Computed values

LiCo2P2 (I4/mmm), on the lattice of MgCo2P2; HSE06 hybrid DFT; calculated band gap: 0.0 eV